DFT-PBE predicts that monoclinic AuCu$_{2}$AsSe$_{3}$S (space group Cm) (+3% uniaxial strain along [001]) has a density of states within about 0.2 eV of the Fermi level of 0.572 states/eV per atom, an energy relative to the unstrained cell of 1.533 meV/atom and a uniaxial stress, positive in tension of 0.734 GPa.
LAK predicts that monoclinic InTaCl$_{8}$ (space group P2) (remark: doubtful) has a mean electron effective mass of 2.43 electron masses.
DFT (r2SCAN) gives YLaAl2O6 (space group R3) a hole mass (harmonic mean over directions) of 1.948 m_e.
PET-OMAD-S (machine-learned potential) predicts that Sr3PSb (space group Pmm2) has a shear modulus (Hill average) of 12.59 GPa and a Young's modulus (Hill average) of 32.76 GPa.
vdW-DF-cx predicts that trigonal Ge$_{2}$Au$_{2}$Te$_{5}$ (space group P$\bar{3}$m1) (P-3m1 order with 29% unlike pairs) has a density of states within about 0.4 eV of the Fermi level of 0.468 states/eV per atom.
DFT-PBE gives orthorhombic HfTiGe$_{2}$O$_{8}$ (space group Immm) a volume of 11 Å³ per atom.
DFT-PBE gives tetragonal Ba$_{2}$PbSnO$_{6}$ (space group P4/mmm) (remark: doubtful: it includes the strain energy of another functional's geometry) a formation energy of -1.9 eV per atom.
PBEsol+U gives orthorhombic TiSiO$_{4}$ (space group Cmmm) a volume of 9 Å³ per atom.
DFT (r2SCAN) predicts that orthorhombic LiZrNbCu (space group Pmm2) has a volume of 16 Å³ per atom.
DFT-PBE predicts that HfWO4 (space group Pmn21) (+2.4% biaxial strain in the (001) plane) has a density of states within about 0.4 eV of the Fermi level of 0.417 states/eV per atom, an energy relative to the unstrained cell of 10.81 meV/atom and a mean in-plane stress, positive in tension of 5.817 GPa.
DFT-PBEsol predicts that Al5P2As3 (space group R3m) has a formation energy of -0.5 eV per atom.
DFT-PBE gives orthorhombic HfSn$_{2}$SiO$_{8}$ (space group Cmmm) a mean electron effective mass of 0.30 electron masses.
SevenNet-0 (machine-learned potential) gives a sheet of Ga3Se2S a formation energy of -0.6 eV per atom.
HSE06@PBE gives orthorhombic HfZr$_{2}$SnO$_{8}$ (space group Amm2) (+6.75% shear strain between [001] and [100]) a calculated smallest direct gap of 4.788 eV.
DFT (LDA) gives orthorhombic AlIn$_{3}$Sb$_{2}$N$_{2}$ (space group Cmm2) (at 3 GPa) a density of states within about 0.2 eV of the Fermi level of 0.245 states/eV per atom.
DFT-PBEsol predicts that monoclinic NbVO$_{5}$ (space group Cm) (+2.4% biaxial strain in the (010) plane) has an energy relative to the unstrained cell of 8.146 meV/atom and a mean in-plane stress, positive in tension of 4.119 GPa.